alpha-quartz SiO2 [P3221], Zr on Si's site next to a vacancy of Si, net spin 0 μB at charge 0 and 1 μB at charge -1 by DD-r2SCAN (remark: a lower electronic state was found; one vibration describes it poorly; such values missed their lab check) -> mean number of phonons emitted (Huang–Rhys factor) on relaxing in charge state 0 from the charge -1 geometry 76, effective phonon energy ħΩ in charge state 0, along the 0/-1 configuration coordinate 42 meV, mean number of phonons emitted (Huang–Rhys factor) on relaxing in charge state -1 from the charge 0 geometry 220, effective phonon energy ħΩ in charge state -1, along the 0/-1 configuration coordinate 26 meV